Simulation summary

Ba2LaAg5Se6 (C2/m), (31-1) surface
functional: r2SCAN+rVV10
ionization energy: 4.78 eV

CoNi$_3$P$_8$ (R$\bar{3}$, No. 148)
functional: isotropic Eliashberg theory in PBEsol
superconducting temperature by isotropic Eliashberg theory: 1.0 K

Cs2CdSnSe4 (C2/c)
functional: hybrid DFT (HSE06)
theoretical band gap: 1.88 eV

Mo$_4$Nb$_3$ (R$\bar{3}$m, No. 166)
functional: DFT (r2SCAN)
bulk modulus: 230 GPa

lithium stannate (Li$_2$SnO$_3$) (C2/m, No. 12)
functional: r2SCAN+rVV10
formation energy: -2.11 eV per atom

FO$_{15}$V$_8$ (Pmm2, No. 25)
functional: r2SCAN+U
largest atomic moment: 1.21 μB
magnetisation: 0.44 T
size of the spin polarisation at Fermi level: 100 %
lead of parallel spins over the best other order: 14 meV per magnetic atom

BaNa$_2$O (P4/nmm, No. 129)
functional: DFT (r2SCAN)
density: 2.83 g/cm³
energy above competing phases: 23 meV/atom
cohesive energy: 3.11 eV/atom
states at Fermi level: 0.26 per eV per atom

O$_4$SnTi (Pmma, No. 51)
functional: r2SCAN+U
magnetic moment: 0.00 μB per atom

YThH4 (I41/amd)
functional: DFT-PBEsol
theoretical band gap: 0.00 eV

D019 Ir$_3$W, spin-orbit: if heavy
functional: Ziman's formula (on r2SCAN's electron-phonon coupling, with PBEsol's spin-orbit correction)
rise of the phonon-limited resistivity with temperature at 300 K in r2SCAN, with any correction for spin-orbit coupling: 0.363 % per K

Ba$_5$Bi$_3$ (P6$_3$/mcm, No. 193)
functional: r2SCAN+rVV10
shear modulus: 16 GPa
Young's modulus: 40 GPa

CaN$_2$O$_2$Y$_3$ (P4/mmm, No. 123), compare: mixture
functional: RPBE against the same mixture relaxed again
energy in RPBE above the mixture of its competing phases: 71 meV per atom

La$_2$S$_5$Zr(2 1 1) slab (Pnma, No. 62)
functional: r2SCAN+rVV10
surface energy: 0.93 J/m²

CrNiSb2 (P-3m1)
functional: DFT (r2SCAN)
volume: 19.2 Å³ per atom

Ba$_2$OS (R$\bar{3}$m, No. 166)
functional: r2SCAN+rVV10
volume: 26.2 Å³ per atom

Be$_{16}$Mg$_4$S$_3$Se$_{17}$(1 0 2) slab (P$\bar{4}$m2, No. 115)
functional: r2SCAN+rVV10
surface energy: 0.82 J/m²